crystal, space group, theory, result
trigonal K4SeS3, "P3m1, No. 156", AFQMC, cohesive energy 2.985 eV/atom
In2Ga2P3As, P-4m2, PET-OMAD-S (machine-learned potential), lowest optical phonon at the zone centre (negative if imaginary) 48.04 cm⁻¹